Formula & Case & Method & Remark & Segregation energy relative to the film center (negative if favorable) [eV per La] \\
\hline
free-standing (001) slab of monoclinic (P21/c) HfO$_{2}$ with 6 cation layers & 2×1 cell, bare, doped with 2 La for Hf and 1 O vacancy per 53 Å² cell, dopants in the second cation layer & r2SCAN on r2SCAN+rVV10 geometries & the same calculation in r2SCAN+rVV10 missed its lab check; the doped film is only metastable with the dopants in the middle & -0.428 \\